DFT results

BaNi5Si3 (Cmcm) by r²SCAN → Ba-5d N(EF) per eV per Ba atom 0.36, Ni-3d N(EF) per eV per Ni atom 0.47, Si-3p N(EF) per eV per Si atom 0.34
Zr2VPd4As4 (Pm) by r²SCAN → Zr-4d N(EF) per eV per Zr atom 0.36, V-3d N(EF) per eV per V atom 1.26, Pd-4d N(EF) per eV per Pd atom 0.19, As-4s N(EF) per eV per As atom 0.011, As-4p N(EF) per eV per As atom 0.17
Ni2CuZn (P4/mmm) by r²SCAN → Ni-3d N(EF) per eV per Ni atom 0.85, Cu-3d N(EF) per eV per Cu atom 0.15, Zn-3d N(EF) per eV per Zn atom 0.019
Ca8Ag2Bi (C2/m) by r²SCAN → Ca-3d N(EF) per eV per Ca atom 0.49, Ag-4d N(EF) per eV per Ag atom 0.031, Bi-6s N(EF) per eV per Bi atom 0.024, Bi-6p N(EF) per eV per Bi atom 0.17
Ti2AlGe3 (Amm2) by r²SCAN → Ti-3d N(EF) per eV per Ti atom 0.67, Al-3p N(EF) per eV per Al atom 0.11, Ge-4s N(EF) per eV per Ge atom 0.010, Ge-4p N(EF) per eV per Ge atom 0.080
Y5Al (P4/mmm) by r²SCAN → Y-4d N(EF) per eV per Y atom 0.73, Al-3p N(EF) per eV per Al atom 0.32
Sr8SnBi5 (I-4) by r2SCAN+rVV10 → Sr-4d N(EF) per eV per Sr atom 0.062, Sn-5s N(EF) per eV per Sn atom 0.002, Sn-5p N(EF) per eV per Sn atom 0.44, Bi-6s N(EF) per eV per Bi atom 0.001, Bi-6p N(EF) per eV per Bi atom 0.14
Sc2PtAl8 (P4/mmm) by r²SCAN → Sc-3d N(EF) per eV per Sc atom 0.55, Pt-5d N(EF) per eV per Pt atom 0.13, Al-3p N(EF) per eV per Al atom 0.19
Tb5Tl3 (P63/mcm) by r²SCAN → Tb-5d N(EF) per eV per Tb atom 1.09, Tl-6s N(EF) per eV per Tl atom 0.020, Tl-6p N(EF) per eV per Tl atom 1.02
Ba8Pd2Cu (C2/m) by r2SCAN+rVV10 → Ba-5d N(EF) per eV per Ba atom 0.61, Pd-4d N(EF) per eV per Pd atom 0.068, Cu-3d N(EF) per eV per Cu atom 0.021
ScMg14Zr (P4/mmm) by r²SCAN → Sc-3d N(EF) per eV per Sc atom 1.72, Zr-4d N(EF) per eV per Zr atom 2.44
NiRh4Zn3 (Pmmm) by r²SCAN → Ni-3d N(EF) per eV per Ni atom 0.85, Rh-4d N(EF) per eV per Rh atom 0.77, Zn-3d N(EF) per eV per Zn atom 0.022
Mg4PtAg2 (R-3m) by r²SCAN → Pt-5d N(EF) per eV per Pt atom 0.13, Ag-4d N(EF) per eV per Ag atom 0.022
Sr4InS5 (I4) by r2SCAN+rVV10 → Sr-4d N(EF) per eV per Sr atom 0.037, In-5s N(EF) per eV per In atom 0.65, In-5p N(EF) per eV per In atom 0.076, S-3p N(EF) per eV per S atom 0.098
Sr10TiRu4O20 (I4/mmm) by r²SCAN → Sr-4d N(EF) per eV per Sr atom 0.024, Ti-3d N(EF) per eV per Ti atom 0.001, Ru-4d N(EF) per eV per Ru atom 1.00, O-2p N(EF) per eV per O atom 0.089
BaCaPd4Sn2 (P-6m2) by r²SCAN → Ba-5d N(EF) per eV per Ba atom 0.46, Ca-3d N(EF) per eV per Ca atom 0.26, Pd-4d N(EF) per eV per Pd atom 0.29, Sn-5s N(EF) per eV per Sn atom 0.041, Sn-5p N(EF) per eV per Sn atom 0.86